HSE06 hybrid DFT predicts that EuCuTeF (space group P4/nmm) has a net magnetic moment μ of 1.75 μB per atom. r2SCAN+rVV10 gives TiCr2S6 (space group C2/m) (+0.75% uniaxial strain along [010]) a net magnetic moment μ of 0.50 μB per atom. HSE06 hybrid DFT gives orthorhombic Pd-Au-Ni compound PdAu5Ni4 (space group Cmmm) a net magnetic moment μ of 0.41 μB per atom. r2SCAN meta-GGA predicts that tetragonal Cr-Co compound Cr8Co (space group I4/mmm) (+1.2% uniaxial strain along [100]) has a net magnetic moment μ of 0.36 μB per atom.